Formula & Symmetry & Case & Theory & Remark & Result \\
\hline
wurtzite AlN & P6_3mc, hexagonal & V_Al–Hf_Al pair, charge -1, spin 1/2, about C1 symmetry, nucleus: Hf with 5 N at 1.93 to 2.54 Å, part of the defect, 4.3 Å from the atom with the most spin & DD-PBE0 on HSE06 geometries & - & net spin within the atom's Voronoi cell 0.001 electrons \\
cubic Y2O3 & - & V_O–Si_Y pair, charge 0, spin 1/2, on the Y site with 6 O at a mean 2.28 Å, about C1 symmetry, nucleus: Y with 5 O at 2.14 to 2.36 Å, 3.83 Å from the atom with the most spin & r2SCAN on HSE06 geometries & this charge is never the stable one & net spin within the atom's Voronoi cell 0.044 electrons \\
rutile SnO2 & P4_2/mnm, tetragonal & Zn_Sn–Ga_Sn pair, charge -2, spin 1/2, about Cs symmetry, nucleus: Sn with 6 O at 2.05 to 2.09 Å, 3.63 Å from the atom with the most spin & HSE06 & - & net spin within the atom's Voronoi cell 0.000 electrons \\
diamond cubic Si & Fd-3m & In on Si's site next to Te on Si's site, charge 0, spin 1/2, about C3v symmetry, nucleus: Si with 4 Si at 2.35 to 2.36 Å, 5.75 Å from the atom with the most spin, mean of 3 alike & PBEsol on HSE06 geometries & the cell is far too small for this state & net spin within the atom's Voronoi cell 0.004 electrons \\
hexagonal La2O3 & - & Cr_La, charge 0, spin 3/2, about Cs symmetry, nucleus: La with 7 O at 2.37 to 2.78 Å, 3.9 Å from the atom with the most spin, mean of 2 alike & DD-PBE0 on HSE06 geometries & - & net spin within the atom's Voronoi cell 0.001 electrons \\
ferroelectric orthorhombic HfO2 & - & F_O–C_O pair, charge 0, spin 1/2, on the O site with 3 Hf at a mean 2.10 Å and the O site with 4 Hf at a mean 2.18 Å, about C1 symmetry, nucleus: F with 3 Hf at 2.19 to 2.29 Å and 1 O at 2.44 Å, part of the defect, 2.79 Å from the atom with the most spin & HSE06 & this charge is never the stable one; the electron may be partly the host's own & net spin within the atom's Voronoi cell 0.001 electrons \\
4H-SiC & - & Mg_Si–Al_Si pair, 4H polytype, charge 0, spin 3/2, on the hexagonal site of Si and the quasi-cubic site of Si, about Cs symmetry, nucleus: C with 3 Si at 1.86 to 1.87 Å and 1 Mg at 2.12 Å, 3.53 Å from the atom with the most spin & r2SCAN on HSE06 geometries & - & net spin within the atom's Voronoi cell 0.452 electrons \\
cubic GaP & - & V_Ga–O_P pair, charge -1, spin 1/2, about C1 symmetry, nucleus: Ga with 4 P at 2.34 to 2.38 Å, 2.34 Å from the atom with the most spin & HSE06 & - & net spin within the atom's Voronoi cell 0.006 electrons; PAW-sphere s spin population of the atom -0.003 electrons; p-projected spin magnetization within the atom's PAW sphere -0.002 electrons; d-orbital spin population in the atom's PAW sphere 0.007 electrons \\
ordered Hf0.5Zr0.5O2 & Pc, monoclinic & Ga_Hf–F_O pair, polar orthorhombic phase, Hf and Zr in alternate (001) planes, charge -1, spin 1/2, on the O site with 2 Hf and 1 Zr at a mean 2.11 Å, about C1 symmetry, nucleus: F with 1 Hf at 2.07 Å and 1 Zr at 2.20 Å, part of the defect, 2.54 Å from the atom with the most spin & r2SCAN on HSE06 geometries & this charge is never the stable one & net spin within the atom's Voronoi cell 0.037 electrons \\
HfSiO4 & I4_1/amd, tetragonal & Ti_Hf–B_Si pair, charge 0, spin 1/2, about Cs symmetry, nucleus: Hf with 8 O at 2.09 to 2.31 Å, 2.31 Å from the atom with the most spin & r2SCAN on HSE06 geometries & a lower, rearranged state exists & net spin within the atom's Voronoi cell -0.010 electrons \\
α-quartz GeO2 & P3_121, trigonal & Y_Ge, charge +2, spin 3/2, about C1 symmetry, nucleus: Y with 7 O at 1.98 to 2.81 Å, part of the defect, 3.3 Å from the atom with the most spin & r2SCAN on HSE06 geometries & a lower, rearranged state exists; a state with opposed spins is lower; the ground state is unsure & net spin within the atom's Voronoi cell -0.018 electrons \\
beta-Ga2O3 & - & C_O, charge -1, spin 1/2, on the O site with 3 Ga at a mean 1.87 Å, about Cs symmetry, nucleus: Ga with 4 O at 1.84 to 1.85 Å, 3.36 Å from the atom with the most spin, mean of 2 alike & r2SCAN on HSE06 geometries & - & net spin within the atom's Voronoi cell 0.000 electrons \\
zinc-blende Si0.5Ge0.5 & - & interstitial vanadium, an ordered alloy, charge +1, spin 2, about Td symmetry, nucleus: Si with 4 Ge at 2.38 to 2.46 Å and 1 V at 2.51 Å, 2.51 Å from the atom with the most spin, mean of 4 alike & HSE06 & the ground state is unsure; a mean over unlike nuclei or directions & net spin within the atom's Voronoi cell 0.078 electrons; PAW-sphere s spin population of the atom -0.005 electrons; p-projected spin magnetization within the atom's PAW sphere 0.003 electrons; d-orbital spin population in the atom's PAW sphere 0.012 electrons \\
diamond-cubic Ge & Fd-3m, cubic & Ti_i, at the measured lattice, charge +1, spin 3/2, about Td symmetry, nucleus: Ge with 4 Ge at 2.43 to 2.45 Å, 5.0 Å from the atom with the most spin, mean of 4 alike & HSE06 & - & net spin within the atom's Voronoi cell 0.005 electrons; PAW-sphere s spin population of the atom 0.004 electrons; p-projected spin magnetization within the atom's PAW sphere -0.003 electrons; d-orbital spin population in the atom's PAW sphere 0.001 electrons \\
alpha-Al2O3 & R-3c & Cr on Al's site, charge -2, spin 5/2, about C3 symmetry, nucleus: Cr with 3 O at 2.01 Å, part of the defect and with the most spin & r2SCAN on HSE06 geometries & - & net spin within the atom's Voronoi cell 4.334 electrons \\
wurtzite GaN & P6_3mc, hexagonal & Mn_Ga–Mg_Ga pair, charge -1, spin 2, about Cs symmetry, nucleus: Mg with 4 N at 2.03 to 2.09 Å, part of the defect, 3.13 Å from the atom with the most spin & DD-PBE0 on HSE06 geometries & - & net spin within the atom's Voronoi cell 0.001 electrons \\
monoclinic ZrO2 & P21/c & Cl on O's site next to Ta on Zr's site, charge -1, spin 1/2, on the O site with 3 Zr at a mean 2.09 Å, about C1 symmetry, nucleus: Ta with 6 O at 2.09 to 2.32 Å and 1 Cl at 2.39 Å, part of the defect and with the most spin & HSE06 & this charge is never the stable one & net spin within the atom's Voronoi cell 0.712 electrons; PAW-sphere s spin population of the atom 0.074 electrons; p-projected spin magnetization within the atom's PAW sphere 0.001 electrons; d-orbital spin population in the atom's PAW sphere 0.675 electrons \\
zinc-blende InP & F-43m & In on P's site, charge -1, spin 1/2, about Cs symmetry, nucleus: In with 3 P at 2.56 to 2.61 Å and 1 In at 2.65 Å, 2.65 Å from the atom with the most spin, mean of 2 alike & HSE06 & - & net spin within the atom's Voronoi cell 0.038 electrons; PAW-sphere s spin population of the atom 0.006 electrons; p-projected spin magnetization within the atom's PAW sphere 0.025 electrons; d-orbital spin population in the atom's PAW sphere 0.006 electrons \\